We ran vdW-DF2 on monoclinic Sn2CaSrTeS3 (Pm) and found that its formation energy is -1.3 eV atom⁻¹.
When monoclinic CdHg2SeTe2 (Cm) is calculated with GGA-PBEsol, the formation energy is -0.2 eV atom⁻¹.
We ran N12 on monoclinic Cd2Pb2SeSTe2 (Pm) and found that its formation energy is -0.3 eV atom⁻¹.
We ran MACE-MPA-0 (machine-learned potential) on Ni5InTe (P4/mmm) and found that its formation energy is 0.0 eV atom⁻¹.